Simulation summary

Q: What does SCAN+rVV10 give for CaMgPF (P4/nmm) (remark: doubtful)?
A: The hole eff. mass (directional harmonic avg.) is 0.682 m0.

Task: estimate the r²SCAN result for Cd1 Li4 P2 (R-3m).
Answer: hole eff. mass (directional harmonic avg.) 0.650 m0

Task: estimate the GGA-PBEsol result for Ag2 Al1 Ga1 Se4 (I-4) (-0.8% biaxial strain in the (001) plane).
Answer: hole eff. mass (directional harmonic avg.) 0.222 m0, strain energy 0.574 meV atom⁻¹ and mean in-plane stress (negative in compression) -0.458 GPa

Q: What does r²SCAN give for Cu1 In1 Pb1 S3 (Cmcm)?
A: The hole eff. mass (directional harmonic avg.) is 1.415 m0.

Task: estimate the TASK result for Ga1 Na1 O2 (R-3m) (on the lattice of AgGaO2) (remark: doubtful).
Answer: hole eff. mass (directional harmonic avg.) 1.352 m0

Q: What does r²SCAN give for B6 N1 P5 (Pmm2) (-3% biaxial strain in the (001) plane)?
A: The hole eff. mass (directional harmonic avg.) is 0.326 m0, the median photon energy of the optical transitions is 6.824 eV, the strain energy is 27.93 meV atom⁻¹ and the mean in-plane stress (negative in compression) is -14.47 GPa.

Q: What does rev-vdW-DF2 give for Cl6 O1 S1 Ti1 (P-1) (-1% biaxial strain in the (001) plane)?
A: The hole eff. mass (directional harmonic avg.) is 2.425 m0, the strain energy is 0.445 meV atom⁻¹ and the mean in-plane stress (negative in compression) is -0.161 GPa.

Task: estimate the GGA-PBEsol result for Mg3SnSi2O8 (C2/m) (-2% biaxial strain in the (100) plane) (remark: doubtful).
Answer: hole eff. mass (directional harmonic avg.) 2.380 m0

Q: What does r2SCAN+rVV10 give for Ba2 Pd1 Se1 (R-3m)?
A: The hole eff. mass (directional harmonic avg.) is 0.427 m0.

Q: What does AM05 give for Cs3 Na1 Se4 (Immm) (on the lattice of Cs3NaTe4)?
A: The hole eff. mass (directional harmonic avg.) is 1.800 m0.

Q: What does WC give for Al1 In1 Se2 (I-42d)?
A: The hole eff. mass (directional harmonic avg.) is 0.467 m0.

Q: What does PBEsol+D3(BJ) give for C1 Te2 (P4_2/mnm) (at 0.5 GPa) (remark: doubtful: the gap is so narrow that the bands may be inverted)?
A: The hole eff. mass (directional harmonic avg.) is 0.595 m0.

Q: What does LDA give for YHCl2 (P63/mmc) (+1% uniaxial strain along [1-100])?
A: The hole eff. mass (directional harmonic avg.) is 1.652 m0.

Measurements on unstrained CdSe (P63mc) find a hole mass of 0.6 m_e (density-of-states).
Q: What does mBJ give for wurtzite CdSe (P6_3mc) (-1.2% uniaxial strain along [1-100])?
A: The hole eff. mass (directional harmonic avg.) is 0.493 m0.

Task: estimate the SCAN result for BaHfV2O8 (P-3m1) (remark: doubtful).
Answer: hole eff. mass (directional harmonic avg.) 2.154 m0

Task: estimate the rVV10 result for C4H10N12O8 (C2/c) (at 3 GPa) (remark: doubtful: the k-points may have missed a band edge, or a crossing of bands).
Answer: hole eff. mass (directional harmonic avg.) 2.048 m0

Task: estimate the r2SCAN+rVV10 result for Cl2 Cu1 H4 O2 (Pmna) (at 2.5 GPa) (remark: doubtful).
Answer: hole eff. mass (directional harmonic avg.) 3.473 m0

Task: estimate the r2SCAN+D3(BJ) result for C6H6IN (P21/m).
Answer: hole eff. mass (directional harmonic avg.) 3.563 m0

Task: estimate the r²SCAN result for Na2BaSrB2O6 (Cm) (remark: doubtful).
Answer: hole eff. mass (directional harmonic avg.) 2.244 m0

Task: estimate the sX-LDA result for Hf1 Mo2 O8 (P-3m1) (remark: doubtful).
Answer: hole eff. mass (directional harmonic avg.) 4.399 m0

Task: estimate the r2SCAN+rVV10 result for Br4 Ge1 Li2 (I4/mmm).
Answer: hole eff. mass (directional harmonic avg.) 0.147 m0

Task: estimate the r²SCAN result for Hg2 S1 Se3 Zn2 (Pm).
Answer: hole eff. mass (directional harmonic avg.) 0.157 m0 and median photon energy of the optical transitions 4.367 eV

Q: What does rVV10 give for C14H12N2S4 (P-1) (remark: doubtful: the cell isn't fully relaxed)?
A: The hole eff. mass (directional harmonic avg.) is 4.287 m0.

Task: estimate the SG4 result for Ba2 S6 Sr1 W1 (C2/m) (remark: doubtful).
Answer: hole eff. mass (directional harmonic avg.) 0.386 m0

Task: estimate the r²SCAN result for O6 Sc1 Y3 (R-3) (+2.25% biaxial strain in the (10-10) plane) (remark: doubtful).
Answer: hole eff. mass (directional harmonic avg.) 1.641 m0

Task: estimate the r²SCAN result for MgZn4S3Se2 (Imm2).
Answer: hole eff. mass (directional harmonic avg.) 0.424 m0

Experiment gives S1 Zn1 (phase not stated) a hole mass of 0.58 m_e.
Task: estimate the r2SCAN+rVV10 result for S1 Zn1 (Cmcm).
Answer: hole eff. mass (directional harmonic avg.) 0.424 m0

Q: What does r²SCAN give for Hf1 Mo2 O10 Ti1 (P-1) (remark: doubtful)?
A: The hole eff. mass (directional harmonic avg.) is 0.650 m0.

Q: What does mBEEF give for In3 N7 Sc4 (I4/mmm)?
A: The hole eff. mass (directional harmonic avg.) is 0.505 m0 and the median photon energy of the optical transitions is 5.527 eV.

Task: estimate the GGA-PBEsol result for P3 Sb1 Si2 Zn2 (C2).
Answer: hole eff. mass (directional harmonic avg.) 0.211 m0

Q: What does LDA give for Sb1 Se3 Y1 (Cc) (remark: doubtful: the gap is so narrow that the bands may be inverted)?
A: The hole eff. mass (directional harmonic avg.) is 0.519 m0.

Task: estimate the TASK result for Be3 Pb3 S2 Se4 (Cm) (-1.5% uniaxial strain along [010]).
Answer: hole eff. mass (directional harmonic avg.) 0.721 m0